Computed values

According to SevenNet-0 (machine-learned potential), ordered KAl₀.₅In₀.₅Te₂ (No. 121) has a bulk modulus of 14 GPa.
According to r2SCAN+D3(BJ)-ATM, BeZnTe₂ (No. 31) has a hole mass (harmonic mean over directions) of 0.315 m_e.
At the TPSSh level, KHBr2 (R-3m) (-2.4% uniaxial strain along [1-100]) shows a calculated smallest direct gap of 5.609 eV.
According to EV93, PdAs₂ (No. 15) has a calculated band gap of 0.47 eV.
At the PBEsol level, Pd₅Zn (No. 12) shows a calculated band gap of 0.00 eV.
At the SCAN level, AlInSi2O7 (C2) shows an electron effective mass of 0.45 m_e.
At the PBEsol+D3(BJ) level, ordered Cs₁.₅Rb₀.₅AuP (No. 6) shows a formation energy of -0.51 eV/atom.
According to rVV10, MgAl2S4 (R-3m) (remark: without LO-TO splitting) has a highest zone-center phonon of 567 cm-1.
At the HSE06 level, Y₂TeSeF₂ (No. 12) shows a calculated smallest direct gap of 1.692 eV.
According to PET-OMAD-S (machine-learned potential), NaLi₂N₉ (No. 12) has a bulk modulus of 35 GPa.
At the PET-OMAD-S (machine-learned potential) level, KLi6AsO6 (R-3m) shows a shear modulus (Hill average) of 54.24 GPa, a Young's modulus (Hill average) of 136.1 GPa, an elastic constant C11 of 161.6 GPa, an elastic constant C12 of 67.68 GPa, an elastic constant C13 of 44.76 GPa and an elastic constant C33 of 196.5 GPa.
At the BEEF-vdW level, PtNi₂Si₃ (No. 123) shows a volume of 12.5 Å³/atom.
At the PBEsol level, TiMnAlGa (No. 139) shows a magnetic moment of 0.59 μB/atom.
According to r²SCAN, La₃Zn₂Al (No. 123) has a volume of 26.9 Å³/atom.
At the r²SCAN level, ordered ZnS₀.₂Te₀.₈ (No. 160) shows a volume of 26.7 Å³/atom.
According to LDA, RbAu (Fm-3m) has a calculated smallest direct gap of 1.831 eV.